{"formula": "zircon-type PaSiO4", "xc": "DFT (r2SCAN)", "largest spin moment within a sphere [μB]": 0.82}
{"formula": "Na4ZnTeO6", "sg": "C2, no. 5", "xc": "DFT (r2SCAN)", "volume [Å³/atom]": 11.5}